Computed values

According to r²SCAN+rVV10, the reaction Hf-O-H* + Sn(NMe2)4 → Hf-O-Sn(NMe2)3* + HNMe2 (next cycle's ligand exchange; following O-H* + HfCl4 → O-HfCl3* + HCl and then O-HfCl3* + H2O → O-HfCl2(OH)* + HCl and then O-HfCl2(OH)* + H2O → O-HfCl(OH)2* + HCl and then O-HfCl(OH)2* + H2O → O-Hf(OH)3* + HCl; the grafted Hf is bonded to one O and one OH of the surface) on hydroxylated α-cristobalite SiO₂(101) with 4.9 single silanols per nm² (1.63 nm² cell) (remark: not checked against measurements) has an adsorption energy before reaction (negative if bound) of -1.67 eV, a reaction energy from separated reactants to separated products of -1.18 eV, a reaction energy from separated reactants to separated products, best site found of -1.42 eV, a reaction energy to the adsorbed product state, referenced to the separated reactants, before desorption of -2.43 eV and a desorption energy of the volatile product of 1.25 eV.

At the ωB97M-V//r²SCAN+rVV10 with a CCSD(T) cluster correction level, the etch step (*Si)2(*SiH)SiH + HBr(g) → (*Si)2(*SiH)SiBr + H2(g) (HBr replacing H) on dimer-reconstructed Si(100)-(2×1) surface with each dimer atom capped by one H (1.18 nm² cell) (remark: not checked against measurements) shows an adsorption energy before reaction (negative if bound) of -0.19 eV, a reaction energy from the separated reactants to the separated products of -0.87 eV, a reaction energy to the adsorbed products, referenced to the separated reactants, excluding desorption of -0.92 eV and an energy to desorb the gaseous product of 0.05 eV.